Computed values

amorphous In-Zn mixed oxide with a molar In-to-Zn ratio of 1:2, O atom (of a hydroxyl; neighbours Zn at 2.05 Å (which has 5 O), In at 2.17 Å (6 O), Zn at 2.38 Å (5 O); H at 0.966 Å; 0.97 Å from the defect) at interstitial H (charge -1; as a hydroxyl; nearest metals Zn at 2.5 Å, In at 2.8 Å, Zn at 2.9 Å, Zn at 3.1 Å and In at 3.1 Å) by r2SCAN (remark: not checked against measurements; a learned potential made the glass; it may ionize in a larger cell; metals trap two of the electrons, and in HSE06 such forms are almost never as stable as charge +1; without the cell's charged background, about 0.2 eV higher per unit of positive charge; with the core hole its sign may differ) → initial-state O 1s core-level binding energy shift relative to the O average in the defect-free film 0.35 eV, O 1s binding energy shift in the initial-state approximation, relative to the same atom without the defect 0.81 eV
amorphous phase of In-Ga-Zn-O with 1:1:4 cation stoichiometry, O atom (bonded to 1 Ga and 3 Zn; 2.69 Å from the defect) at an O vacancy holding one H (charge +1; as H on metal; the missing O was bonded to 2 Ga and 2 Zn; nearest metals Ga at 1.8 Å, Ga at 1.9 Å, Zn at 2.5 Å, Zn at 2.7 Å and Zn at 3.3 Å) by r2SCAN (remark: not checked against measurements; a learned potential made the glass; includes a lasting rearrangement of the glass; without the cell's charged background, about 0.2 eV higher per unit of positive charge; with the core hole its sign may differ) → initial-state O 1s core-level binding energy shift relative to the O average in the defect-free film 0.23 eV, O 1s binding energy shift in the initial-state approximation, relative to the same atom without the defect 0.01 eV
amorphous phase of In-Ga-Zn-O with 2:3:1 cation stoichiometry, O atom (bonded to 2 In, 1 Ga and 1 Zn; to 1 In, 1 Ga and 1 Zn without the defect; 3.01 Å from the defect) at an O vacancy holding one H (charge -1; as H on metal; the missing O was bonded to 1 In, 1 Ga and 2 Zn; nearest metals Zn at 1.8 Å, Zn at 1.9 Å, Ga at 2.1 Å, In at 2.4 Å and In at 3.4 Å) by r2SCAN (remark: not checked against measurements; a learned potential made the glass; metals trap two of the electrons, and in HSE06 such forms are almost never as stable as charge +1; without the cell's charged background, about 0.2 eV higher per unit of positive charge; with the core hole its sign may differ) → initial-state O 1s core-level binding energy shift relative to the O average in the defect-free film -0.29 eV, O 1s binding energy shift in the initial-state approximation, relative to the same atom without the defect 0.03 eV
amorphous In-Ga-Zn oxide (In:Ga:Zn = 4:1:1), O atom (bonded to 4 In; to 5 In without the defect; 2.81 Å from the defect) at an O vacancy (charge +2; the missing O was bonded to 3 In and 2 Zn; nearest metals In at 2.3 Å, Zn at 2.5 Å, In at 2.5 Å, Zn at 2.5 Å and In at 2.6 Å) by r2SCAN (remark: not checked against measurements; a learned potential made the glass; includes a lasting rearrangement of the glass; without the cell's charged background, about 0.2 eV higher per unit of positive charge; with the core hole its sign may differ) → initial-state O 1s core-level binding energy shift relative to the O average in the defect-free film 0.44 eV, O 1s binding energy shift in the initial-state approximation, relative to the same atom without the defect 0.30 eV
amorphous phase of In-Ga-Zn-O with 1:2:1 cation stoichiometry, O atom (bonded to 3 Ga; 2.92 Å from the defect) at an O vacancy holding one H (charge +1; as H on metal; the missing O was bonded to 1 In and 2 Ga; nearest metals Ga at 1.9 Å, In at 2.1 Å, Ga at 2.4 Å, Zn at 2.8 Å and In at 3.6 Å) by r2SCAN (remark: not checked against measurements; a learned potential made the glass; without the cell's charged background, about 0.2 eV higher per unit of positive charge; with the core hole its sign may differ) → initial-state O 1s core-level binding energy shift relative to the O average in the defect-free film 0.12 eV, O 1s binding energy shift in the initial-state approximation, relative to the same atom without the defect 0.03 eV
amorphous In-Zn mixed oxide with a molar In-to-Zn ratio of 1:3, O atom (bonded to 1 In and 3 Zn; 3.93 Å from the defect) at an O vacancy (charge +2; the missing O was bonded to 4 Zn; nearest metals Zn at 1.9 Å, Zn at 2.1 Å, Zn at 2.4 Å, Zn at 2.9 Å and Zn at 2.9 Å) by r2SCAN (remark: not checked against measurements; a learned potential made the glass; without the cell's charged background, about 0.2 eV higher per unit of positive charge; with the core hole its sign may differ) → initial-state O 1s core-level binding energy shift relative to the O average in the defect-free film -0.08 eV, O 1s binding energy shift in the initial-state approximation, relative to the same atom without the defect 0.18 eV
amorphous In-Zn mixed oxide with a molar In-to-Zn ratio of 1:5, O atom (bonded to 4 Zn; 3.76 Å from the defect) at interstitial H (charge +1; as a hydroxyl; nearest metals Zn at 2.3 Å, Zn at 2.4 Å, Zn at 2.6 Å, Zn at 2.7 Å and Zn at 2.8 Å) by r2SCAN (remark: not checked against measurements; a learned potential made the glass; includes a lasting rearrangement of the glass; without the cell's charged background, about 0.2 eV higher per unit of positive charge; with the core hole its sign may differ) → initial-state O 1s core-level binding energy shift relative to the O average in the defect-free film 0.03 eV, O 1s binding energy shift in the initial-state approximation, relative to the same atom without the defect 0.06 eV
In2O3 in the amorphous phase, O atom (neighbours In at 2.00 Å (which has 5 O), In at 2.07 Å (5 O), In at 2.12 Å (5 O)), defect-free, quenched sample 5 by r2SCAN (remark: not checked against measurements; a learned potential made the glass) → initial-state O 1s core-level binding energy shift relative to the O average in the defect-free film -0.20 eV